First-principles data

When the (110) face of titanium zirconium nitride (TiZrN2) [P4/mmm, tetragonal] (8.8 Å film) is calculated with optB88-vdW (remark: doubtful: it includes the strain energy of another functional's geometry), the surface energy per unit area is 1.59 J/m2. When the (11-20) face of hexagonal tungsten(VI) oxide [P6/mmm, hexagonal] (12.4 Å film) is calculated with PBE, the surface energy per unit area is 1.16 J/m2. When the (110) surface of zinc-blende GaP [F-43m] (7.7 Å film) is calculated with PBE (remark: doubtful: it includes the strain energy of another functional's geometry), the surface energy per unit area is 0.74 J/m2. In experiments on the (110) surface of GaP (F-43m), the surface energy is 1.9 J/m² (zinc-blende, (110) face). When the (010) surface of Ta2W2Mo [Cm] (6.7 Å film) is calculated with r2SCAN, the surface energy per unit area is 3.20 J/m2. When the (010) face of GeSiO4 [Cmmm, orthorhombic] (12.4 Å film) is calculated with PBE, the surface energy per unit area is 0.85 J/m2. We ran r2SCAN+rVV10 on the (110) face of B2 MgSc (10.1 Å film) and found that its surface energy per unit area is 1.27 J/m2. We ran PBE on the (111) face of In (indium) [Im-3m, cubic] (4.3 Å film) (remark: doubtful: it includes the strain energy of another functional's geometry) and found that its surface energy per unit area is 0.35 J/m2. Experiment gives In (I4/mmm) a mean surface energy of 0.6 J/m². When the (010) face of α-tin monosulfide (8.1 Å film) is calculated with PBE, the surface energy per unit area is 0.33 J/m2. We ran PET-MAD-S 1.6 (machine-learned potential) on the (10-10) face of breithauptite (nickel antimonide) (13.6 Å film) and found that its surface energy per unit area is 0.94 J/m2. We ran SevenNet-l3i5 (machine-learned potential) on the (010) face of magnesium cadmium zinc telluride (MgCdZn2Te4) [Cm, monoclinic] (11.2 Å film) and found that its surface energy per unit area is 0.22 J/m2. When the (001) face of rock-salt cadmium oxide (9.4 Å film) is calculated with r2SCAN+rVV10, the surface energy per unit area is 0.97 J/m2. As measured, CdO (Fm-3m) has a mean surface energy of 0.5 J/m² (rough surface enthalpy from heat of dissolution of powder, heat of solution calorimetry). We ran SevenNet-0 (machine-learned potential) on the (010) surface of LuTaO4 [Pc] (15.3 Å film) and found that its surface energy per unit area is 0.96 J/m2. When the (110) face of c-boron phosphide (9.6 Å film) is calculated with SevenNet-l3i5 (machine-learned potential), the surface energy per unit area is 1.57 J/m2. We ran r2SCAN+D3(BJ)+SOC on the (110) face of GaTaO4 (gallium tantalate) [I41/amd, tetragonal] (6.8 Å film) (remark: doubtful: it includes the strain energy of another functional's geometry) and found that its surface energy per unit area is 1.25 J/m2. When the (001) surface of SnS2 [Fd-3m] (5.2 Å film) is calculated with PBE (remark: doubtful: it includes the strain energy of another functional's geometry), the surface energy per unit area is 0.27 J/m2. When the (001) surface of PtSnSe [P213] (6.4 Å film) is calculated with PBE, the surface energy per unit area is 0.32 J/m2. When the (10-10) surface of α-quartz SiO2 [P3221] (11.4 Å film) is calculated with PBEsol, the surface energy per unit area is 2.53 J/m2. As measured, it has a surface energy of 1 J/m² (quartz, single crystal, (10-10) face). We ran optB86b-vdW on the (100) face of α-sodium azide (14.8 Å film) (remark: doubtful: it includes the strain energy of another functional's geometry) and found that its surface energy per unit area is 0.29 J/m2. We ran PET-OMat-S (machine-learned potential) on the (110) surface of Ti5Te2Se2 [C2/m] (10.0 Å film) and found that its surface energy per unit area is 1.09 J/m2. We ran PBEsol on the (100) surface of RuAsN [Pmn21] (7.1 Å film) and found that its surface energy per unit area is 1.69 J/m2. When the (11-20) face of hexagonal cadmium sulphide (4.2 Å film) is calculated with PW91 (remark: doubtful: it includes the strain energy of another functional's geometry), the surface energy per unit area is 0.29 J/m2. When the (010) face of scandium copper indium oxide (ScCu3In2O6) [C2/m, monoclinic] (9.8 Å film) is calculated with PBE (remark: doubtful: it includes the strain energy of another functional's geometry), the surface energy per unit area is 0.84 J/m2. We ran PET-MAD-S 1.6+D3(BJ) (machine-learned potential) on the (11-20) face of scandium cadmium indium oxide (ScCdInO4) [R3m, rhombohedral] (3.4 Å film) and found that its surface energy per unit area is 1.11 J/m2. When the (100) face of Sn (tin) [Imma, orthorhombic] (5.8 Å film) is calculated with AM05 (remark: doubtful: it includes the strain energy of another functional's geometry), the surface energy per unit area is 0.35 J/m2. Experimentally, Sn (I41/amd) has a mean surface energy of 0.68 J/m² (solid at melting point).